DFT results

Task: estimate the r²SCAN result for Th2Co15Br2 (P-3, trigonal) (remark: the magnetic order is undecided).
Answer: net magnetic moment 1.38 μB/atom

Task: estimate the r²SCAN result for Li2BaCl4 (I422, tetragonal).
Answer: net magnetic moment 0.00 μB/atom

Task: estimate the r²SCAN+rVV10 result for SrMnO3 (Pm-3m, cubic).
Answer: net magnetic moment 0.00 μB/atom

Q: What does r²SCAN give for BaFe2As2 (I4/mmm)?
A: The net magnetic moment is 0.00 μB/atom.

Q: What does r²SCAN give for YHSe (P4/nmm, tetragonal)?
A: The net magnetic moment is 0.00 μB/atom.

Q: What does r²SCAN+U give for LaCoMnO6 (P312) (remark: the magnetic order is undecided)?
A: The net magnetic moment is 0.11 μB/atom.

Q: What does GGA-PBEsol give for CsCl-type VMn?
A: The net magnetic moment is 0.00 μB/atom.

Task: estimate the r²SCAN+U result for BaLaFe2O5 (P4/mmm).
Answer: net magnetic moment 0.00 μB/atom

Q: What does r²SCAN+U give for Ag2FeF6 (P42/m, tetragonal)?
A: The net magnetic moment is 0.00 μB/atom.

Q: What does r²SCAN give for MnAs (P63/mmc, hexagonal)?
A: The net magnetic moment is 1.98 μB/atom.
In the lab, MnAs (NiAs type, P63/mmc) shows a saturation moment per atom of 1.7 μB (extrapolated to 0 K, magnetization).

Q: What does r²SCAN give for Sr2Mn3FeAs4 (Cm, monoclinic)?
A: The net magnetic moment is 0.00 μB/atom.

Q: What does r²SCAN give for SrFe2As2 (I4/mmm, tetragonal)?
A: The net magnetic moment is 0.00 μB/atom.

Q: What does r²SCAN give for AlBO3 (P213)?
A: The net magnetic moment is 0.00 μB/atom.

Q: What does r²SCAN give for alpha-YSF (P4/nmm)?
A: The net magnetic moment is 0.00 μB/atom.

Task: estimate the r²SCAN result for LaMnSiH (P4/nmm, tetragonal).
Answer: net magnetic moment 0.00 μB/atom

Task: estimate the r²SCAN+U result for K2MnCl6 (Fm-3m, cubic).
Answer: net magnetic moment 0.00 μB/atom

Q: What does r²SCAN give for ScNi4B (P6/mmm, hexagonal)?
A: The net magnetic moment is 0.00 μB/atom.

Task: estimate the r²SCAN result for RaFe2As2 (I4/mmm, tetragonal).
Answer: net magnetic moment 0.00 μB/atom

Task: estimate the r²SCAN result for CuNi3O4 (P4/mmm, tetragonal).
Answer: net magnetic moment 0.00 μB/atom

Q: What does r²SCAN+U give for CoFeO3 (R3c)?
A: The net magnetic moment is 0.00 μB/atom.

Q: What does r²SCAN give for Be5Mn2Cr2S9 (I-4m2)?
A: The net magnetic moment is 0.00 μB/atom.

Q: What does r²SCAN+rVV10 give for KBa4Sb3O (I4/mcm, tetragonal)?
A: The net magnetic moment is 0.00 μB/atom.

Task: estimate the r²SCAN result for ZnAc2HfO6 (I4/m, tetragonal).
Answer: net magnetic moment 0.00 μB/atom

Q: What does r²SCAN+U give for KMnCl3 (Pm-3m)?
A: The net magnetic moment is 0.00 μB/atom.